hydrogen-passivated silicon (110) surface outside the reaction site, reaction Si2H6(g) → SiH3* + SiH3* (dissociative adsorption) at two bonded surface atoms (bare Si and bare Si), slab model with a 1.25 nm² lateral cell
functional: rev-vdW-DF2//r2SCAN+rVV10
remark: r2SCAN+rVV10 missed its lab check on barriers
ΔE‡ (from the adsorbed state): 0.41 eV
transition-state energy relative to the separated reactants: -0.04 eV
energy barrier of the reverse step: 2.30 eV
overall barrier height, largest energy difference between any state and a later, higher one: 0.41 eV

Ge(100)-(2×1), with one OH and one H on each dimer, and every OH on the same side of the row, band of the Ge-O stretch of OH bonded to Ge (4 modes per cell), 1.3 nm² cell
functional: r2SCAN+rVV10
remark: not checked against measurements; this method's intensities are noisy on Si and Ge, and weak ones by twofold or more
integrated IR absorption intensity per cell, polarised along the surface normal: 100 km/mol